DFT results

- hydroxylated (101) face of α-cristobalite SiO$_{2}$ with 4.9 OH nm⁻² present as single silanols, gain peak (mostly the antisymmetric deformation of CH3 bonded to C) in the infrared difference spectrum (after less before, reacting groups only, field normal to the surface, 20 cm-1 line width) of the step O-HfCl3* + tBuOH → O-HfCl2(OtBu)* + HCl (earlier: HfCl4 binds at O-H and loses Cl as HCl), 1.6 nm² supercell: r2SCAN+rVV10 (remark: such values missed their lab check in r2SCAN+rVV10; the product may have lower forms) harmonic wavenumber 1500 cm^-1